We ran PET-OMat-S+D3(BJ) (machine-learned potential) on MoSSe (P3m1) and found that its ΔE relative to the P-6m2 ordered structure (35% unlike pairs) is -0.524 meV per atom.